Q: What does DD-RSH-CAM give for a magnesium-for-scandium substitution (Mg$_{\mathrm{Sc}}$) in N6 Sc1 Y5 (space group #12)?
A: The trap level E$_t$ − E$_v$ (0/−) is 0.00 eV and the trap depth E$_c$ − E$_t$ (0/−) is 1.07 eV.